According to r²SCAN, type-V clathrate Si in P63/mmc has a mean net atomic charge of Si from Bader analysis of 0.00 e. At the r²SCAN level, Ba₃Mg₂PuO₉ in P-3m1 shows a mean net atomic charge of Ba from Bader analysis of 1.59 e, a mean net atomic charge of Mg from Bader analysis of 1.75 e, a mean net atomic charge of Pu from Bader analysis of 2.67 e and a mean net atomic charge of O from Bader analysis of -1.22 e. According to r²SCAN, ScPdPtAg in Pmmm has a mean net atomic charge of Sc from Bader analysis of 1.69 e, a mean net atomic charge of Pd from Bader analysis of -0.51 e, a mean net atomic charge of Pt from Bader analysis of -1.01 e and a mean net atomic charge of Ag from Bader analysis of -0.16 e. According to r²SCAN, RaCl₂·2H₂O in P2₁/c has a mean net atomic charge of Ra from Bader analysis of 1.70 e, a mean net atomic charge of O from Bader analysis of -1.26 e, a mean net atomic charge of H from Bader analysis of 0.61 e and a mean net atomic charge of Cl from Bader analysis of -0.80 e. At the r²SCAN+U level, PbFePuO₆ in P-31c shows a mean net atomic charge of Pb from Bader analysis of 1.57 e, a mean net atomic charge of Fe from Bader analysis of 1.91 e, a mean net atomic charge of Pu from Bader analysis of 2.74 e and a mean net atomic charge of O from Bader analysis of -1.04 e. At the r²SCAN+rVV10 level, La₂InSb₄ in P-4m2 shows a mean net atomic charge of La from Bader analysis of 1.50 e, a mean net atomic charge of In from Bader analysis of 0.31 e and a mean net atomic charge of Sb from Bader analysis of -0.83 e. At the r²SCAN level, Mg₃Rh₂Pt in Cmmm shows a mean net atomic charge of Mg from Bader analysis of 1.60 e, a mean net atomic charge of Rh from Bader analysis of -1.52 e and a mean net atomic charge of Pt from Bader analysis of -1.77 e. At the r²SCAN level, CsHIF7 in P-1 shows a mean net atomic charge of Cs from Bader analysis of 0.96 e, a mean net atomic charge of H from Bader analysis of 0.74 e, a mean net atomic charge of I from Bader analysis of 3.19 e and a mean net atomic charge of F from Bader analysis of -0.70 e.